Computed values

Q: What does the study of a defect (r2SCAN+rVV10, against HSE06's band edges) give for the point defect Zn_{i} in tetragonal Hg4BeSe5 (I-4, No. 82)?
A: The mid-gap defect formation energy in the most favourable chemical-potential limit is 0.59 eV and the formation energy of the interstitial with the Fermi level at midgap, referenced to the pure element is -0.56 eV.

Q: What does the study of a defect (r2SCAN, against HSE06's band edges) give for the point defect Br_{i} in monoclinic Cu2GeS3 (Cc, No. 9)?
A: The mid-gap defect formation energy in the most favourable chemical-potential limit is 4.15 eV and the formation energy of the interstitial with the Fermi level at midgap, referenced to the pure element is 3.07 eV.

Task: estimate the the study of a defect (r2SCAN+rVV10, against HSE06's band edges) result for the point defect N_{i} in trigonal HfSe2 (P-3m1, No. 164).
Answer: mid-gap defect formation energy in the most favourable chemical-potential limit 1.72 eV and formation energy of the interstitial with the Fermi level at midgap, referenced to the pure element 0.69 eV

Q: What does the study of a defect (r2SCAN, against HSE06's band edges) give for Tl on Ga's site in Ga7BN8 (Cm)?
A: The mid-gap defect formation energy in the most favourable chemical-potential limit is 3.53 eV.

Q: What does the study of a defect (r2SCAN, against HSE06's band edges) give for N on O's site in ZnIn2SnO6 (R3)?
A: The mid-gap defect formation energy in the most favourable chemical-potential limit is 2.94 eV.

Task: estimate the the study of a defect (r2SCAN+rVV10, against HSE06's band edges) result for the point defect Ag_{i} in trigonal Cd5TeSe4 (P3m1, No. 156).
Answer: mid-gap defect formation energy in the most favourable chemical-potential limit 0.80 eV and formation energy of the interstitial with the Fermi level at midgap, referenced to the pure element 0.80 eV

Task: estimate the the study of a defect (r2SCAN, against HSE06's band edges) result for tin-site vanadium in tetragonal MgBeSn2P4 (I-4, No. 82).
Answer: mid-gap defect formation energy in the most favourable chemical-potential limit 1.70 eV and defect formation energy E_f (most stable site, EF at mid-gap, growth conditions favoring the defect) 1.70 eV

Q: What does the study of a defect (r2SCAN, against HSE06's band edges) give for Zr on Mo's site in Cu4Mo5O17 (P-1)?
A: The mid-gap defect formation energy in the most favourable chemical-potential limit is 2.01 eV.

Q: What does the study of a defect (r2SCAN, against HSE06's band edges) give for Sb on S's site in Cu2CdGeTeS3 (Cm)?
A: The mid-gap defect formation energy in the most favourable chemical-potential limit is 1.46 eV and the defect formation energy E_f (most stable site, EF at mid-gap, growth conditions favoring the defect) is 1.46 eV.

Task: estimate the the study of a defect (r2SCAN, against HSE06's band edges) result for the point defect Ag_{i} in hexagonal Mg2Ti3O8 (P63mc, No. 186).
Answer: mid-gap defect formation energy in the most favourable chemical-potential limit 1.89 eV and formation energy of the interstitial with the Fermi level at midgap, referenced to the pure element 1.89 eV

Task: estimate the the study of a defect (r2SCAN, against HSE06's band edges) result for the point defect C_{i} in monoclinic Cu2Al2TeS3 (C2, No. 5).
Answer: mid-gap defect formation energy in the most favourable chemical-potential limit 3.78 eV and formation energy of the interstitial with the Fermi level at midgap, referenced to the pure element 3.78 eV

Task: estimate the the study of a defect (r2SCAN+rVV10, against HSE06's band edges) result for the point defect H_{i} in tetragonal HgCdSe2 (P-4m2, No. 115).
Answer: mid-gap defect formation energy in the most favourable chemical-potential limit 0.90 eV

Task: estimate the the study of a defect (r2SCAN, against HSE06's band edges) result for the point defect Pd_{i} in β-CdP2 (P43212, No. 96).
Answer: mid-gap defect formation energy in the most favourable chemical-potential limit 1.60 eV and formation energy of the interstitial with the Fermi level at midgap, referenced to the pure element 0.65 eV

Task: estimate the the study of a defect (r2SCAN, against HSE06's band edges) result for interstitial Ag in Si2ON2 (Cmc21).
Answer: mid-gap defect formation energy in the most favourable chemical-potential limit 2.56 eV and silver interstitial defect formation energy relative to the pure element, with the Fermi level at midgap 2.56 eV

Task: estimate the the study of a defect (r2SCAN, against HSE06's band edges, with one trapped carrier's self-interaction removed) result for the point defect Zn_{Al} in cubic Al8SbAs7 (F-43m, No. 216).
Answer: mid-gap defect formation energy in the most favourable chemical-potential limit 0.48 eV and defect formation energy E_f (most stable site, EF at mid-gap, growth conditions favoring the defect) 0.39 eV

Task: estimate the the study of a defect (r2SCAN, against HSE06's band edges) result for the point defect Ni_{i} in monoclinic Bi2O2(SO4) (C2/c, No. 15).
Answer: mid-gap defect formation energy in the most favourable chemical-potential limit 2.27 eV and formation energy of the interstitial with the Fermi level at midgap, referenced to the pure element 1.96 eV